Computed values

r2SCAN+rVV10 on r2SCAN geometries gives interstitial Al in Si-rich a-SiN:H (13 at.% H) (mean over the most stable site of each cell) (remark: not checked against measurements; the glass is a bond-switching model; a charge between them is left out, as it didn't stay on the guest; inside a band) a (3+/+) CTL above the VBM of -0.36 eV.
HSE06 hybrid DFT gives indium replacing tin in cassiterite (tin(IV) oxide) (charge-state-specific ground-state geometry) (remark: not checked against measurements) a (+/0) CTL above the VBM of 0.28 eV, a pressure derivative of the (+1/0) level position above the valence-band maximum of -7 meV/GPa and a pressure coefficient of the (+1/0) transition level relative to the conduction band, as depth below the CBM of 62 meV/GPa.